Computed values

HSE06 gives Ba₂GeTe₂F₂ (P4̄m2, No. 115) a lattice constant a of 4.474 Å, a lattice constant c of 10.30 Å, a density of 5.160 g/cm³ and a mean distance to the nearest neighbour of 2.776 Å. r2SCAN gives ScInN₂ (R3m, No. 160) a lattice constant a of 3.506 Å, a lattice constant c of 16.98 Å, a density of 5.173 g/cm³, a mean distance to the nearest neighbour of 2.117 Å, a shortest distance from Sc to its first shell of neighbours of 2.093 Å and a longest distance from Sc to its first shell of neighbours of 2.119 Å. r2SCAN gives BaAu2GaGe (I-4m2) a lattice constant a of 4.624 Å, a lattice constant c of 10.84 Å, a density of 9.654 g/cm³, a mean distance to the nearest neighbour of 2.816 Å, a shortest distance from Ge to its first shell of neighbours of 2.630 Å and a longest distance from Ge to its first shell of neighbours of 2.630 Å. r2SCAN predicts that TiSiC₂ (P6₃mc, No. 186) has a lattice constant a of 3.228 Å, a lattice constant c of 10.37 Å, a density of 3.549 g/cm³, a mean distance to the nearest neighbour of 1.916 Å, a shortest distance from Si to its first shell of neighbours of 1.873 Å and a longest distance from Si to its first shell of neighbours of 1.939 Å.